Compound  Space group  Case  Theory  Remark  Result
α-gallium sesquioxide  -  Cl_O, charge state +1, free-carrier scattering neglected, defect concentration 1 × 10²⁰ cm⁻³  HSE06 (partly with r²SCAN force constants) + T-matrix and Boltzmann transport  the same calculation in r2SCAN missed its lab check on dopants that give free carriers; the defect's scattering is probably a little low  mean phonon-defect scattering rate from the force-constant change alone (1.5 THz) 1.2 ns⁻¹; mean phonon-defect scattering rate from the force-constant change alone (2 THz) 4.6 ns⁻¹; mean phonon-defect scattering rate from the force-constant change alone (3 THz) 69 ns⁻¹; mean phonon-defect scattering rate from the force-constant change alone (4 THz) 83 ns⁻¹; mean phonon-defect scattering rate from the force-constant change alone (6 THz) 68 ns⁻¹; mean phonon-defect scattering rate from the force-constant change alone (8 THz) 120 ns⁻¹
AlN(10-10), with one NH2 on each top Al and one H on each top N  -  surface N atom (bonded to 3 H and Al; donating 2 H bonds to Cl, donating an H bond to N; 0.1 Å above the adsorbate-free surface's top heavy atom) beside the adsorbed product of the step N-H* + TiCl4 → N-TiCl3* + HCl, coverage 1.08 per nm²  r²SCAN+rVV10  the product may have lower forms  shortest bond length N-H 1.03 Å; longest bond length N-H 1.04 Å; bond length N-Al 1.94 Å; shortest hydrogen-bond length from H to its acceptor (donated to Cl) 2.23 Å; hydrogen-bond length from H to its acceptor (donated to N) 1.95 Å
monoclinic HfO2  P21/c  Lu on Hf's site next to a vacancy of O, on the O site with 3 Hf neighbours at a mean 2.08 Å, net spin 0 μB at charge -1 and 1 μB at charge -2  DD-r²SCAN  the pair isn't bound at some charges; the host also self-traps holes; such values missed their lab check  vertical emission energy if radiative (hole capture at charge -2) 5.23 eV
the first intermediate in the aqueous cleavage of the Si-O bond of Si(OH)3-OSiH3 (a cluster model of SiO2) by H3PO4  -  6 further explicit waters, etchant at 1 mol/L, associative path; at this point: adduct  ωB97M-V/SMD//B3LYP-D4  -  Si-O Wiberg bond order (bond to the leaving group) 0.57; intrinsic atomic orbital charge on the central Si 1.86 e; intrinsic atomic orbital charge on the leaving O -1.04 e
atomic hydrogen on Rh(111) at a preadsorbed hfac coverage of 1.9 nm⁻²  -  1.57 nm² cell, hfac: hexafluoroacetylacetonate  rev-vdW-DF2  -  shortest bond from adsorbate H to surface Rh 1.83 Å
hafnium(IV) carbide  Fm-3m  Sb_C, chemical potentials bounded by the elemental phases or spontaneous vacancy formation, competing compounds not considered  RPBE on r²SCAN geometries  not checked against measurements  solution energy (Hf-rich, Sb from bulk Sb) 4.91 eV; solution energy (C-rich, Sb from bulk Sb) 6.03 eV
IGZO  R3m  H_O, ordered structural model, O site with 1 Ga and 3 Zn nearest neighbors, q = +1  HSE06 (partly with r²SCAN force constants) + T-matrix  not checked against measurements; the defect's scattering is probably a little low; a charged defect's resonance can depend on the cell's size; the real, disordered material conducts heat much less well  lowest resonant phonon-scattering frequency (sharp or broad, from the scattering phase shifts) 2.6 THz
Ge DB backed by three O atoms near the Ge(110)/GeO2 interface  -  z = 2.0 Å into amorphous GeO2, with z = 0 at interface 2  DFT-HSE06  one site in one model; this method missed its lab check  effective correlation energy U (charge 0) 0.61 eV
aqueous [Sc(C2HO4)(H2O)5]²⁺  -  pentagonal bipyramidal, singlet, ligand bound by 2 carboxyl O, protonated at carboxyl O; ligand, in any protonation state: oxalate  B3LYP-D4/C-PCM with 12 explicit outer waters  -  mean bond length from Sc to the ligand's carboxyl O 2.219 Å; mean bond length from Sc to water 2.164 Å; number of hydrogen bonds donated to the outer waters 11; number of hydrogen bonds accepted from the outer waters 3
amorphous In-Zn oxide (In:Zn = 1:5)  -  O atom (bonded to 2 In and 2 Zn; 2.99 Å from the defect) at interstitial H (charge -1; as H on metal; nearest metals In at 1.8 Å, Zn at 2.7 Å, In at 2.8 Å, Zn at 2.9 Å and Zn at 2.9 Å)  HSE06 on r²SCAN geometries  such values missed their lab check; a learned potential made the glass; usually not the lowest form at this charge; includes a lasting rearrangement of the glass  quadrupole coupling C_Q of ¹⁷O 2.52 MHz
a-HfO2/1L-MoS2 heterostructure  -  Mo atom (bonded to 5 S at 2.38 to 2.39 Å and 1 Cl at 2.45 Å; bonded to the added Cl; 3.1 Å into the monolayer MoS2 from the other interface) at Cl on S's site with added H (charge +2; 0.6 Å into the monolayer MoS2 from the interface) in a stack  r²SCAN ΔSCF on HSE06+D3(BJ) geometries  atoms' shifts narrowly missed their lab check; one small model of the interface  core-level Mo 3d binding-energy shift (relative to the mean line inside the monolayer MoS2 without the defect) 0.56 eV
second transition state in the aqueous cleavage of the Sn-O bond of Sn(CH3)(OH)2-OSn(OH)2CH3 (a cluster model of a tin-oxo resist) by HF  -  3 further explicit waters, etchant at 1 mol/L, a path on which the metal first binds the new group; at this point: Sn-O breaks  ωB97M-V/SMD//B3LYP-D4  -  Sn-O Wiberg bond order (bond to the leaving group) 0.07; intrinsic atomic orbital charge on the central Sn 1.87 e; intrinsic atomic orbital charge on the leaving O -0.91 e